First-principles data

[r²SCAN+rVV10] a free-standing (010) film of 6 cation layers cut from antipolar orthorhombic (Pbca) HfO2, indexed on a 10.0 × 5.2 × 5.0 Å cell, in-plane lattice relaxed, with areas as cut, bare (remark: not checked against measurements; the k-mesh can miss a band edge): two-surface average ionization energy (IE) = 8.28 eV, depth of the conduction band minimum below the vacuum level, averaged over both faces = 4.30 eV, theoretical VBM–CBM gap (counting any surface states) = 3.98 eV
[r²SCAN+rVV10] substrate-free Hf0.5Zr0.5O2 film 8 cation layers thick, cut parallel to the (001) plane of the tetragonal P42/nmc crystal, indexed with a = 3.6 Å, b = 3.6 Å, c = 5.2 Å, alternating Hf/Zr layers, no adsorbates (remark: not checked against measurements; the k-mesh can miss a band edge): two-surface average ionization energy (IE) = 7.62 eV, depth of the conduction band minimum below the vacuum level, averaged over both faces = 3.55 eV, theoretical VBM–CBM gap (counting any surface states) = 4.07 eV
[r²SCAN+rVV10] vacuum-separated ZrO2 (001) slab containing 6 cation planes and constructed from the antipolar orthorhombic structure (space group Pbca), indices based on a 10.1 × 5.3 × 5.1 Å unit cell, -3% in-plane biaxial strain, no adsorbates (remark: not checked against measurements; the k-mesh can miss a band edge): two-surface average ionization energy (IE) = 6.80 eV, depth of the conduction band minimum below the vacuum level, averaged over both faces = 3.07 eV, theoretical VBM–CBM gap (counting any surface states) = 3.72 eV
[HSE06 on r²SCAN+rVV10 geometries] freestanding (101)-oriented rutile TiO2 (P42/mnm) film 6 cation layers thick, -2% in-plane biaxial strain, unpassivated (remark: not checked against measurements; the k-mesh can miss a band edge): two-surface average ionization energy (IE) = 7.79 eV, depth of the conduction band minimum below the vacuum level, averaged over both faces = 4.16 eV, theoretical VBM–CBM gap (counting any surface states) = 3.64 eV